Simulation summary

crystal & system & theory & remark & closest W-Mo approach [Å] & d_min(W-W) [Å] & Bader charge q_B of the W impurity [e] & normal expansion relative to the clean grain boundary [Å] \\
\hline
W at the Σ7 (321)[-111] symmetric tilt grain boundary in bcc Mo & substituting for Mo, 5.38 solute atoms per nm² & r2SCAN & the solute's site lies off the boundary plane & 2.70 & 2.73 & -0.12 & 0.00 \\